DFT results

formula; system; functional; remark; result
H3PO4-mediated Si–O bond hydrolysis in Si(OSiH3)F2–OSiH3 (SiO2 cluster model) in water; associative alternative to the lowest reaction path identified, at 1 M etchant with 3 more explicit waters; ωB97M-V/SMD//B3LYP-D4; this method missed its lab check; Δ‡G at 25 °C (greatest increase from the reactants or any preceding local minimum) 67.1 kJ mol⁻¹
wet-etch step in which H3PO4 in water breaks the Ga-As bond of the GaAs cluster model GaCl2(H2O)-AsH2; pathway other than the lowest located, new ligand first coordinates at the metal center, 3 additional waters treated explicitly, 1 molar etchant; ωB97M-V/C-PCM//B3LYP-D4; "this method missed its lab check; the metal has fewer neighbors than in many solids, so may react far more easily than its film; the metal may hold too few waters; ωB97M-V's barriers on metals are below measured ones"; Δ‡G at 25 °C (greatest increase from the reactants or any preceding local minimum) 81.1 kJ mol⁻¹
aqueous cleavage of the Si-B bond of Si(OH)3-BH3⁻ (a cluster model of boron-doped silicon) by OH⁻; 3 further explicit waters, etchant at 1 mol/L, an alternative to the lowest path found, dissociative path; PBE0-D3(BJ)/SMD//B3LYP-D4; "this method missed its lab check; continuum solvation is poor at so high a charge"; Δ‡G at 25 °C (greatest increase from the reactants or any preceding local minimum) 147.9 kJ mol⁻¹
the aqueous cleavage of the Si-N bond of Si(OH)3-N(SiH3)2 (a cluster model of silicon nitride) by water (helped by NH3); 3 further explicit waters, etchant at 1 mol/L, an alternative to the lowest path found, associative path; PBE0-D3(BJ)/SMD//B3LYP-D4; "this method missed its lab check; ωB97M-V's Si-N barriers are far below those from measured etch rates"; Δ‡G at 25 °C (greatest increase from the reactants or any preceding local minimum) 74.5 kJ mol⁻¹
Si–N bond scission by N(CH3)4⁺/OH⁻ in water for the Si(OH)3-NH2 cluster model of silicon nitride; 1 M pre-complexed etchant, +3 explicit H2O, associative route, alternative to the lowest route found; ωB97M-V/C-PCM//B3LYP-D4; "this method missed its lab check; ωB97M-V's Si-N barriers are far below those from measured etch rates"; Δ‡G at 25 °C (greatest increase from the reactants or any preceding local minimum) 69.2 kJ mol⁻¹
the aqueous oxidation of the Si-Si bond of Si(SiH3)2(OH)-SiH3 (a cluster model of silicon) by HOCl; 3 further explicit waters, etchant at 1 mol/L, one-step oxidation; ωB97M-V/C-PCM//B3LYP-D4; this method missed its lab check; "Δ‡G at 25 °C (greatest increase from the reactants or any preceding local minimum) 82.8 kJ mol⁻¹; log10 of the per-bond transition state theory rate in s⁻¹ at 25 °C in 1 M etchant -1.7"
the aqueous cleavage of the Si-O bond of SiF3-OSiH3 (a cluster model of SiO2) by water (helped by HF); 3 further explicit waters, etchant at 1 mol/L, associative path; LC-ωPBE-D3(BJ)/SMD//B3LYP-D4; this method missed its lab check; "ΔG‡ at 25 °C (maximum rise in G from the reactants or any prior on- or off-path minimum) 52.3 kJ mol⁻¹; log10 of the per-bond transition state theory rate in s⁻¹ at 25 °C in 1 M etchant 3.6"
aqueous cleavage of the Ge-O bond of GeH2(GeH3)-OH (a cluster model of germanium) by HF2⁻; with 3 extra explicit water molecules and 1 M etchant, via an associative route; r2SCAN-D4/SMD//B3LYP-D4; "this method missed its lab check; rough, as its top isn't a saddle"; "Δ‡G at 25 °C (greatest increase from the reactants or any preceding local minimum) 55.0 kJ mol⁻¹; log10 of the per-bond transition state theory rate in s⁻¹ at 25 °C in 1 M etchant 3.2"
the aqueous cleavage of the Ge-O bond of Ge(OH)3-OGeH3 (a cluster model of GeO2) by HF2⁻; 3 further explicit waters, etchant at 1 mol/L, associative path; ωB97M-V/SMD//B3LYP-D4; this method missed its lab check; "Δ‡G at 25 °C (greatest increase from the reactants or any preceding local minimum) 36.4 kJ mol⁻¹; log10 of the per-bond transition state theory rate in s⁻¹ at 25 °C in 1 M etchant 6.4; dilute-limit log k at 25 °C (k = second-order Eyring rate constant per bond in M⁻¹ s⁻¹) 6.4"
the aqueous cleavage of the Si-Si bond of Si(SiH3)(SnH3)(OH)-SiH3 (a cluster model of SiGeSn) by OH⁻; 3 further explicit waters, etchant at 1 mol/L, associative path; ωB97M-V/SMD//B3LYP-D4; this method missed its lab check; "Δ‡G at 25 °C (greatest increase from the reactants or any preceding local minimum) 49.2 kJ mol⁻¹; log10 of the per-bond transition state theory rate in s⁻¹ at 25 °C in 1 M etchant 4.2; dilute-limit log k at 25 °C (k = second-order Eyring rate constant per bond in M⁻¹ s⁻¹) 7.3"
aqueous cleavage of the Si-H bond of Si(OSiH3)(SiH3)2-H (a cluster model of silicon's native oxide) by F⁻; with 3 extra explicit water molecules and 1 M etchant, via an associative route; ωB97M-V/SMD//B3LYP-D4; this method missed its lab check; "Δ‡G at 25 °C (greatest increase from the reactants or any preceding local minimum) 88.5 kJ mol⁻¹; log10 of the per-bond transition state theory rate in s⁻¹ at 25 °C in 1 M etchant -2.7; dilute-limit log k at 25 °C (k = second-order Eyring rate constant per bond in M⁻¹ s⁻¹) -2.7"
aqueous-phase Si–N bond breaking by H3PO4 in silicon nitride modeled by the Si(NH2)2F-NHSiH3 cluster; associative alternative to the lowest reaction path identified, at 1 M etchant with 6 more explicit waters; ωB97M-V/C-PCM//B3LYP-D4; "this method missed its lab check; ωB97M-V's Si-N barriers are far below those from measured etch rates"; Δ‡G at 25 °C (greatest increase from the reactants or any preceding local minimum) 32.5 kJ mol⁻¹
wet-etch step in which aqueous HF2⁻ breaks the Sc-N bond of the ScN cluster model Sc(OH)2(H2O)-NHSc(OH)2(H2O); microsolvated by 3 extra waters, 1 mol/L etchant, metal binds the entering ligand first; PBE0-D3(BJ)/SMD//B3LYP-D4; "this method missed its lab check; the metal has fewer neighbors than in many solids, so may react far more easily than its film; the metal may hold too few waters; ωB97M-V's barriers on metals are below measured ones; forms with a further bridge, which can be much lower, were left out"; "Δ‡G at 25 °C (greatest increase from the reactants or any preceding local minimum) 44.2 kJ mol⁻¹; log10 of the per-bond transition state theory rate in s⁻¹ at 25 °C in 1 M etchant 5.0"
the aqueous cleavage of the Hf-O bond of HfF3-OSi(OH)3 (a cluster model of a silicate of Hf) by HF2⁻; 3 further explicit waters, etchant at 1 mol/L, an alternative to the lowest path found, a path on which the metal first binds the new group; LC-ωPBE-D3(BJ)/SMD//B3LYP-D4; "this method missed its lab check; the metal has fewer neighbors than in many solids, so may react far more easily than its film; the metal may hold too few waters; ωB97M-V's barriers on metals are below measured ones; forms with a further bridge, which can be much lower, were left out"; Δ‡G at 25 °C (greatest increase from the reactants or any preceding local minimum) 44.9 kJ mol⁻¹
aqueous SiF3-F + NH3 reaction (Si-F cleavage); associative alternative to the lowest reaction path identified, at 1 M etchant with 3 more explicit waters; ωB97M-V/C-PCM//B3LYP-D4; "this method missed its lab check; rough, as a constrained structure stands in for a saddle"; Δ‡G at 25 °C (greatest increase from the reactants or any preceding local minimum) 80.4 kJ mol⁻¹
aqueous cleavage of the Zn-O bond of Zn(OH)(H2O)2-OGa(OH)2(H2O) (a cluster model of an oxide of In, Ga, Zn or Sn, such as IGZO or ITO) by F⁻; microsolvated by 3 extra waters, 1 mol/L etchant, metal binds the entering ligand first; ωB97M-V/C-PCM//B3LYP-D4; "this method missed its lab check; the metal has fewer neighbors than in many solids, so may react far more easily than its film; the metal may hold too few waters; ωB97M-V's barriers on metals are below measured ones; forms with a further bridge, which can be much lower, were left out"; "Δ‡G at 25 °C (greatest increase from the reactants or any preceding local minimum) 26.7 kJ mol⁻¹; log10 of the per-bond transition state theory rate in s⁻¹ at 25 °C in 1 M etchant 8.1"
Si–N bond-breaking reaction between HF2⁻ and a cluster mimicking silicon nitride (SiF3-NH2) under aqueous conditions; associative alternative to the lowest reaction path identified, at 1 M etchant with 3 more explicit waters; ωB97M-V/C-PCM//B3LYP-D4; "this method missed its lab check; rough, as a constrained structure stands in for a saddle; ωB97M-V's Si-N barriers are far below those from measured etch rates"; Δ‡G at 25 °C (greatest increase from the reactants or any preceding local minimum) 56.5 kJ mol⁻¹
the aqueous cleavage of the Ge-N bond of Ge(OH)3-NHGe(OH)3 (a cluster model of the oxidised surface of a nitride of Ge) by H2O2 (keeping its O-O bond); 3 further explicit waters, etchant at 1 mol/L, an alternative to the lowest path found, associative path; PBE0-D3(BJ)/SMD//B3LYP-D4; this method missed its lab check; Δ‡G at 25 °C (greatest increase from the reactants or any preceding local minimum) 50.3 kJ mol⁻¹
neutral Si–N hydrolysis of Si(NH2)F2-NHSiH3 (Si3N4 cluster model) in water; associative mechanism, in pure water, 3 extra water molecules treated explicitly; LC-ωPBE-D3(BJ)/SMD//B3LYP-D4; "this method missed its lab check; probably overstates the barrier, as another protonated group would leave first; another path, with a much lower barrier, may be taken instead; ωB97M-V's Si-N barriers are far below those from measured etch rates"; "Δ‡G at 25 °C (greatest increase from the reactants or any preceding local minimum) 51.9 kJ mol⁻¹; log10 of the per-bond transition state theory rate in s⁻¹ at 25 °C in pure H2O 3.7"
the aqueous cleavage of the Ge-Ge bond of Ge(GeH3)(OH)2-GeH3 (a cluster model of germanium) by HF with HCl; 3 further explicit waters, etchant at 1 mol/L, its parts already together, associative path; PBE0-D3(BJ)/SMD//B3LYP-D4; "this method missed its lab check; ωB97M-V's barriers for Ge and SiGe are far above those from measured etch rates"; "Δ‡G at 25 °C (greatest increase from the reactants or any preceding local minimum) 138.4 kJ mol⁻¹; log10(k_Eyring/s⁻¹) per bond at 25 °C with 1 mol/L pre-associated etchant -11.4"
NH3-mediated Ge–Si bond hydrolysis in GeH2(SiH3)–SiH3 (SiGe cluster model) in water; microsolvated by 3 additional H2O, c(etchant) = 1 mol/L, direct path without an adduct; ωB97M-V/C-PCM//B3LYP-D4; "this method missed its lab check; ωB97M-V's barriers for Ge and SiGe are far above those from measured etch rates"; "Δ‡G at 25 °C (greatest increase from the reactants or any preceding local minimum) 161.9 kJ mol⁻¹; log10 of the per-bond transition state theory rate in s⁻¹ at 25 °C in 1 M etchant -15.6"
NH3-mediated Si–O bond hydrolysis in Si(OH)3–OSi(OH)3 (SiO2 cluster model) in water; with 3 extra explicit water molecules and 1 M etchant, via an associative route; ωB97M-V/C-PCM//B3LYP-D4; this method missed its lab check; "Δ‡G at 25 °C (greatest increase from the reactants or any preceding local minimum) 55.7 kJ mol⁻¹; log10 of the per-bond transition state theory rate in s⁻¹ at 25 °C in 1 M etchant 3.0"
the aqueous cleavage of the Si-Si bond of SiH2(OH)-Si(OH)3 (a cluster model of silicon) by HF2⁻; 3 further explicit waters, etchant at 1 mol/L, associative path; PBE0-D3(BJ)/SMD//B3LYP-D4; "this method missed its lab check; B3LYP-D4 and ωB97M-V disagree, so the saddle may be misplaced"; "Δ‡G at 25 °C (greatest increase from the reactants or any preceding local minimum) 99.0 kJ mol⁻¹; log10 of the per-bond transition state theory rate in s⁻¹ at 25 °C in 1 M etchant -4.5"
wet-etch step in which aqueous HF2⁻ breaks the Si-N bond of the SiCN cluster model Si(CH3)(NH2)2-NHSiH3; with 3 extra explicit water molecules and 1 M etchant, via an associative route; r2SCAN-D4/SMD//B3LYP-D4; "this method missed its lab check; probably overstates the barrier, as another protonated group would leave first; ωB97M-V's Si-N barriers are far below those from measured etch rates"; "Δ‡G at 25 °C (greatest increase from the reactants or any preceding local minimum) 70.3 kJ mol⁻¹; log10 of the per-bond transition state theory rate in s⁻¹ at 25 °C in 1 M etchant 0.5"
the aqueous cleavage of the Ge-O bond of Ge(OH)2F-OSiH3 (a cluster model of SiGe's oxide) by acid hydrolysis with H3O⁺; 3 further explicit waters, etchant at 1 mol/L, associative path; PBE0-D3(BJ)/SMD//B3LYP-D4; "this method missed its lab check; probably too high, as the hydronium must stay beside the bond"; "Δ‡G at 25 °C (greatest increase from the reactants or any preceding local minimum) 51.3 kJ mol⁻¹; log10 of the per-bond transition state theory rate in s⁻¹ at 25 °C in 1 M etchant 3.8"
aqueous cleavage of the In-O bond of In(OH)2(H2O)-OZn(OH)(H2O)2 (a cluster model of an oxide of In, Ga, Zn or Sn, such as IGZO or ITO) by HF with H3O⁺; reactants plus 3 explicit H2O, preformed etchant complex conc. 1 M, incoming group attaches to the metal first; PBE0-D3(BJ)/SMD//B3LYP-D4; "this method missed its lab check; the metal has fewer neighbors than in many solids, so may react far more easily than its film; the metal may hold too few waters; ωB97M-V's barriers on metals are below measured ones; forms with a further bridge, which can be much lower, were left out"; "Δ‡G at 25 °C (greatest increase from the reactants or any preceding local minimum) 39.2 kJ mol⁻¹; log10(k_Eyring/s⁻¹) per bond at 25 °C with 1 mol/L pre-associated etchant 5.9"
F⁻-induced Si–N bond scission in Si(NH2)F2-NHSiH3 (a cluster representing silicon nitride) in water; associative alternative to the lowest reaction path identified, at 1 M etchant with 3 more explicit waters; LC-ωPBE-D3(BJ)/SMD//B3LYP-D4; "this method missed its lab check; ωB97M-V's Si-N barriers are far below those from measured etch rates"; Δ‡G at 25 °C (greatest increase from the reactants or any preceding local minimum) 62.7 kJ mol⁻¹
aqueous cleavage of the Si-O bond of Si(OSiH3)2(CH3)-OSiH3 (a cluster model of a low-k organosilicate) by HO2⁻ (keeping its O-O bond); with 3 extra explicit water molecules and 1 M etchant, via an associative route; PBE0-D3(BJ)/SMD//B3LYP-D4; this method missed its lab check; "Δ‡G at 25 °C (greatest increase from the reactants or any preceding local minimum) 61.0 kJ mol⁻¹; log10 of the per-bond transition state theory rate in s⁻¹ at 25 °C in 1 M etchant 2.1"
the aqueous cleavage of the Si-Si bond of SiF-Si under the dimer of a nine-atom cage cut from Si(100) and capped with H (a cluster model of silicon) by F⁻; 3 further explicit waters, etchant at 1 mol/L, an alternative to the lowest path found, associative path; LC-ωPBE-D3(BJ)/SMD//B3LYP-D4; "this method missed its lab check; rough, as a constrained structure stands in for a saddle"; Δ‡G at 25 °C (greatest increase from the reactants or any preceding local minimum) 88.3 kJ mol⁻¹
SiH2(OH)–OSiH3 + H2O reaction in aqueous solution (Si–O cleavage, cluster model of hydrogen silsesquioxane); associative mechanism in pure water, 3 extra explicit H2O, alternative to the lowest-energy path found; r2SCAN-D4/SMD//B3LYP-D4; "this method missed its lab check; the vibrations don't confirm a saddle"; Δ‡G at 25 °C (greatest increase from the reactants or any preceding local minimum) 70.2 kJ mol⁻¹
wet-etch step in which HBr in water breaks the In-P bond of the InP cluster model InCl2(H2O)-PH2; reactants plus 3 explicit H2O, preformed etchant complex conc. 1 M, incoming group attaches to the metal first; ωB97M-V/C-PCM//B3LYP-D4; "this method missed its lab check; the metal has fewer neighbors than in many solids, so may react far more easily than its film; the metal may hold too few waters; ωB97M-V's barriers on metals are below measured ones"; "Δ‡G at 25 °C (greatest increase from the reactants or any preceding local minimum) 42.7 kJ mol⁻¹; log10(k_Eyring/s⁻¹) per bond at 25 °C with 1 mol/L pre-associated etchant 5.3"
the aqueous cleavage of the Si-O bond of SiF3-OSi(OH)2F (a cluster model of SiO2) by acid hydrolysis with H3O⁺; 3 further explicit waters, etchant at 1 mol/L, associative path; ωB97M-V/SMD//B3LYP-D4; "this method missed its lab check; probably too high, as the hydronium must stay beside the bond"; "Δ‡G at 25 °C (greatest increase from the reactants or any preceding local minimum) 67.1 kJ mol⁻¹; log10 of the per-bond transition state theory rate in s⁻¹ at 25 °C in 1 M etchant 1.0; dilute-limit log k at 25 °C (k = second-order Eyring rate constant per bond in M⁻¹ s⁻¹) 1.0"